Simulation summary

AuNbTiZr (space group P4mm, no. 99) | rSCAN (remark: doubtful: it includes the strain energy of another functional's geometry) | E_form: -0.28 eV atom⁻¹